DFT results

According to HSE06, ScTaO4 (P2/c, No. 13) (using the DyTaO4 cell parameters) has a calculated VBM–CBM gap of 5.27 eV. According to HSE06, ordered In0.5Al0.5As0.5P0.5 (Pm, No. 6) has a calculated VBM–CBM gap of 1.70 eV. According to TPSS, MgCr6Al2GaAs3 (P-6m2) has a calculated VBM–CBM gap of 0.00 eV. At the LDA level, K2SeBr6 (Fm-3m, No. 225) (-1% axial strain in the [110] direction) shows a calculated VBM–CBM gap of 1.13 eV.